Simulation summary

Q: What does GGA-PBEsol give for ordered Mg0.75Zn0.25S in C2/m ((010) plane strained biaxially by -2.4%) (remark: doubtful)?
A: The me* is 0.33 m_e.

Task: estimate the PBEsol+D3 result for ordered AlSe0.75S0.25 in P3m1.
Answer: me* 0.67 m_e

Task: estimate the GGA-PBE result for AlNbO4 in Cmmm.
Answer: me* 0.85 m_e

Q: What does r2SCAN meta-GGA give for Sn2HfSiO8 in R3m?
A: The me* is 0.70 m_e.

Q: What does PBEsol+D3 give for BeZn2S2Te in Imm2?
A: The me* is 0.18 m_e.

Q: What does GGA-PBE give for InGa2AlO6 in R3 ((0001) plane strained biaxially by +1.5%)?
A: The me* is 0.22 m_e.

Q: What does rSCAN give for ordered Ge2.5Si0.5N4 in R-3m?
A: The me* is 0.39 m_e.

Task: estimate the SCAN result for YbMg2SbBi in P3m1 ([0001] axis strained uniaxially by -2.25%).
Answer: me* 0.25 m_e